Computed values

crystal	system	functional	remark	result
gaseous RhH2Cl(PF3)	-	ωB97X-D3(BJ)	-	dipole moment 3.62 D
pyridine adsorbed on a free monolayer of MoS2	adsorbed as the whole molecule, 0.72 per square nanometre	RPA@PBEsol//r2SCAN+rVV10	not checked against measurements	adsorption energy E$_{ads}$ (negative = exothermic) -0.41 eV
amorphous In-Ga oxide (In:Ga = 1:1)	In atom (bonded to 5 O; 3.50 Å from the defect) at interstitial H (charge -1; as a hydroxyl; nearest metals Ga at 2.5 Å, In at 2.6 Å, Ga at 2.8 Å, In at 3.2 Å and In at 3.3 Å)	LAK on r2SCAN geometries	such values missed their lab check, which had only other elements; a learned potential made the glass; metals trap two of the electrons, and in HSE06 such forms are almost never as stable as charge +1	¹¹⁵In NQCC (C_Q) -158 MHz
aluminum nitride	H$_{N}$	DD-RSH-CAM	-	transition level ε(0/2+) measured from the VBM 3.82 eV; transition level ε(0/2+) measured down from the CBM 2.58 eV; transition level ε(1-/0) measured from the VBM 5.51 eV; transition level ε(1-/0) measured down from the CBM 0.88 eV; transition level ε(2-/1-) measured from the VBM 5.84 eV; transition level ε(2-/1-) measured down from the CBM 0.55 eV
oxygen vacancy near the a-Al$_2$O$_3$/a-SiO$_2$ interface	distance to interface 1 = 1.2 Å, in a-Al$_2$O$_3$, Al coordination number 3	r2SCAN	one site in one model; shallow levels aren't counted; a nearby site is lower; a lower state of another sort isn't counted; includes a wider rearrangement of the stack; a lower structure may be missing	equilibrium trap charge state with E$_F$ at E$_v$ of a-Al$_2$O$_3$ 2 e; stable charge q with the Fermi energy at the amorphous Al$_2$O$_3$ conduction-band edge 0.00 e
free-standing (100) nanosheet of β-Ga$_2$O$_3$ (C2/m) containing 6 layers of cations	2×1 slab supercell, top and bottom each binding 2 HCl per 35 Å² cell, (hkl) in the 12.2 × 3.0 × 5.8 Å setting	r2SCAN+rVV10	the same calculation in HSE06 missed its lab check; sensitive to the arrangement of H; the k-mesh can miss a band edge	ionisation potential from the bulk valence band maximum averaged over the two faces 7.91 eV
aqueous [Zn(C4H5O6)(H2O)4]⁺	octahedral, singlet, ligand bound by 1 alcohol OH and 1 carboxyl O, protonated at alcohol O, carboxyl O and coordinated alcohol O; ligand, in any protonation state: L-tartrate	ωB97M-V/SMD//B3LYP-D4 with no outer waters	-	E$_{HOMO}$ -10.107 eV; LUMO energy (may be a diffuse state) 0.350 eV; ΔG$_{solv}$ (implicit solvent) -443.0 kJ/mol; electric dipole moment with respect to the center of mass 17.96 D
Lu + Os system (two neutral atoms in free space)	ΔE = E$_{pair}$ − ΣE_atom, lowest electronic state identified	scalar-relativistic PBE0	not checked against measurements	E$_{int}$ at R = 0.45 Å 7148.6 eV; E$_{int}$ at R = 0.5 Å 5023.5 eV; E$_{int}$ at R = 0.6 Å 2545.8 eV; E$_{int}$ at R = 0.7 Å 1365.1 eV; E$_{int}$ at R = 0.8 Å 767.1 eV; E$_{int}$ at R = 0.9 Å 441.6 eV